First-principles data

[BEEF-vdW] Sc2ZrPd2Pt intermetallic (Immm): electronic DOS in a window of about ±0.4 eV centered on the Fermi energy = 0.643 states/eV per atom